With r²SCAN+rVV10//rev-vdW-DF2, we obtain for the reaction HCOOH* → HCO* + OH* on Ru(0001) precovered with 1.3 hfac per nm² (1.59 nm² cell, hfac: hexafluoroacetylacetonate) (remark: not checked against measurements; an adsorbed state may be short-lived) a ΔE_rxn (species adsorbed separately) of -0.44 eV. Calculations on a silicon monovacancy near the interface of Si3N4 with the (001) face of silicon (Δz = 5.4 Å into Si from interface 1, site with coordination 4 (all Si)) with TASK (remark: one site in one model; one charge is only metastable; the same calculation in HSE06 missed its lab check) yield an energy of the +2/+1 charge transition level above the valence-band maximum of silicon of -0.41 eV and an energy of the +1/0 charge transition level above the valence-band maximum of silicon of -0.37 eV. With RPBE on r²SCAN+rVV10 geometries, we obtain for one Zr atom on free-standing monolayer 1T-PtS2 with one S vacancy in the upper face (remark: the same calculation in r2SCAN+rVV10 missed its lab check; at its deepest site the atom has taken the place of one Pt, which it pushed off; a lower state that displaces an atom of the sheet isn't counted) an adsorption energy at the most stable site, relative to the isolated atom (positive = bound) of 7.04 eV and an energy at the most stable site relative to an adatom on the pristine sheet of -2.22 eV. Calculations on the aqueous cleavage of the Ti-O bond of Ti(OH)F2-OTi(OH)3 (a cluster model of TiO2) by OH⁻ (3 further explicit waters, etchant at 1 mol/L, hydrolysis) with ωB97M-V/C-PCM//B3LYP-D4 (remark: this method missed its lab check; the change with temperature is unreliable; the metal has fewer neighbors than in many solids, so may react far more easily than its film; the metal may hold too few waters; ωB97M-V's barriers on metals are below measured ones; forms with a further bridge, which can be much lower, were left out) yield a log10 k (Eyring, per bond, k in s⁻¹, 80 °C, 1 M etchant) of 5.7.